Computed values

* SrWO4 in P2/c: r2SCAN (remark: doubtful: it includes the strain energy of another functional's geometry) energy per atom referenced to the I41/a structure 60.05 meV per atom